First-principles data

dangling bond on twofold Si-coordinated N with H added near the Si<sub>4</sub>O<sub>5</sub>N<sub>2</sub>/Si(001) interface, at a depth of 3.7 Å in amorphous Si<sub>4</sub>O<sub>5</sub>N<sub>2</sub> from interface 2
functional: HSE06 hybrid DFT
remark: one site in one model; a lower structure may be missing; not checked against measurements
binding energy (positive if bound) relative to interstitial H 4.3 Å into the amorphous Si4O5N2 (Fermi level at the VBM of Si): 3.52 eV
binding energy (positive if bound) relative to interstitial H 4.3 Å into the amorphous Si4O5N2 (Fermi level at mid-gap of Si): 3.52 eV
binding energy (positive if bound) relative to interstitial H 4.3 Å into the amorphous Si4O5N2 (Fermi level at the CBM of Si): 2.46 eV